DFT results

When the point defect In_Cu in Ti4Cu2O in Fd-3m (1 in 8) is calculated with PBEsol+DMFT, the largest lasting moment of a d shell in the paramagnet is 0.451 μB and the largest instantaneous moment of a d shell is 1.689 μB.